First-principles data

r²SCAN+rVV10 with independent particles and HSE06's gap, at long wavelengths run on Na3TlF6 (R3), gap: HSE06, wavelength: 589, thickness: 500 finished: static refractive index in the independent-particle approximation = 1.45, independent-particle birefringence Δn in the long-wavelength limit = 0.007
r²SCAN+rVV10 with independent particles and HSE06's gap, at long wavelengths run on monoclinic Mg₆Al₆Ge₄S₁₉ (Pm), gap: HSE06, wavelength: 589, thickness: 500 finished: static refractive index in the independent-particle approximation = 2.34, independent-particle birefringence Δn in the long-wavelength limit = 0.046
r²SCAN with independent particles and HSE06's gap, at long wavelengths run on MgIn2Se4 (P21/m), gap: HSE06, wavelength: 1550, thickness: 500 finished: static refractive index in the independent-particle approximation = 2.51, independent-particle birefringence Δn in the long-wavelength limit = 0.018
r²SCAN+rVV10 with independent particles and HSE06's gap, at long wavelengths run on orthorhombic Rb₂ZrTe₂Se (Cmc2₁), gap: HSE06, wavelength: 589, thickness: 500 finished: static refractive index in the independent-particle approximation = 2.32, independent-particle birefringence Δn in the long-wavelength limit = 0.341
r²SCAN with independent particles and r²SCAN's gap, at long wavelengths run on trigonal Zr₂N₂S (P-3m1), gap: own, wavelength: 589, thickness: 500 finished: static refractive index in the independent-particle approximation = 2.95, independent-particle birefringence Δn in the long-wavelength limit = 0.031
r²SCAN+rVV10 with independent particles and HSE06's gap, at long wavelengths run on trigonal Ca₂Ag₂Sn₂Te₅ (P-3m1), gap: HSE06, wavelength: 589, thickness: 500 finished: static refractive index in the independent-particle approximation = 3.61, independent-particle birefringence Δn in the long-wavelength limit = 0.127
r²SCAN with independent particles and HSE06's gap, at long wavelengths run on rhombohedral NaAsF6 (R-3), gap: HSE06, wavelength: 589, thickness: 500 finished: static refractive index in the independent-particle approximation = 1.37, independent-particle birefringence Δn in the long-wavelength limit = 0.000
r²SCAN+rVV10 with independent particles and G0W0's gap, at long wavelengths run on orthorhombic Be(OH)F (Pna2₁), gap: G0W0, wavelength: 157, thickness: 500 finished: static refractive index in the independent-particle approximation = 1.41, independent-particle birefringence Δn in the long-wavelength limit = 0.027